Simulation summary

tetragonal dysprosium copper silicide (DyCu2Si2) (I4/mmm, No. 139) by PBEsol+SOC (remark: doubtful: the cells may be in different spin or electronic states, so their differences needn't come from the stated change) -> average DOS within approximately ±0.2 eV of the Fermi level 1.584 states/eV per atom, largest orbital moment magnitude on any atom 2.824 Bohr magnetons